DFT results

Within GGA-PBE, cesium magnesium titanium bromide (Cs2MgTiBr6) in #164 is found to have a crystallographic density Dx of 3.921 g/cm³, an average nearest-neighbour interatomic distance of 2.939 Å, a unit cell dimension a of 7.822 Å, a lattice constant c of 6.534 Å, a mean Ti–neighbor distance (8 nearest neighbors) of 2.839 Å and a mean Mg–neighbor distance (8 nearest neighbors) of 2.841 Å.

manganese bismuth telluride (MnBi2Te4) in #166 was studied in TPSS, where its magnetization M equals 0.71 μB per atom.

Within r²SCAN, aluminium antimonide(110) surface in #216 (slab thickness = 13.1 Å) is found to have an electron affinity (EA) of 4.11 eV. Measurements on it find an electron affinity of 3.65 eV (single crystal, (110) face, photoelectric threshold minus gap).

Within GGA-PBEsol, Cu2GaBi in P-6m2 is found to have a unit cell dimension a of 4.072 Å, a lattice constant c of 5.014 Å, a crystallographic density Dx of 9.360 g/cm³, an average nearest-neighbour interatomic distance of 2.519 Å and a shortest interatomic distance d_min of 2.372 Å.